At the RPBE//rev-vdW-DF2 level, TiBr4 on H-covered, Si-terminated TiSi2(111) (C54 phase, H coverage 17.6 nm⁻²) (1.36 nm² cell) (remark: the layer has a lower arrangement that the search missed; the search may have missed a lower arrangement of the layer; may include a further rebuilding of the surface; a rough estimate, and no saddle; the path's top lies elsewhere) shows an energy barrier for the molecule to penetrate the adlayer, relative to the gas phase of 1.71 eV. At the optB88-vdW//rev-vdW-DF2 level, NbBr5 adsorbed on Si-terminated NbSi2(10-12) precovered with 5.2 I per nm² (1.53 nm² cell) (remark: a rough estimate, and no saddle; the path's top lies elsewhere) shows an energy barrier for the molecule to penetrate the adlayer, relative to the gas phase of 0.13 eV.